Calculated properties

Na3CoO2 in P42/mnm, (100) surface, 4.6 Å film by HSE06 → magnetization M 0.33 μB per atom
PtNiF2 in R-3m, (11-20) surface, 4.2 Å film by PBEsol → magnetization M 0.55 μB per atom